Computed values

P at the Σ9 (111)/(-1-15) asymmetric [1-10] tilt boundary of an fcc Cu bicrystal, solute at the Cu site with the most free volume, 1 atom per 1.00 nm² by r²SCAN (remark: this method missed its lab check) -> segregation energy relative to a substitutional site in bulk Cu (negative = favorable segregation) -0.04 eV